Compound; Symmetry; Case; Functional; Distance from the Cd atom to its nearest neighbour, O (charge -1) [Å]; Displacement of the Cd atom from the lattice site (charge -1) [Å]; Distance from the Cd atom to its nearest neighbour, O (charge -2) [Å]; Displacement of the Cd atom from the lattice site (charge -2) [Å]
wurtzite beryllium monoxide; P6₃mc; Cd(Be); DD-RSH-CAM; 2.10; 0.07; 2.17; 0.11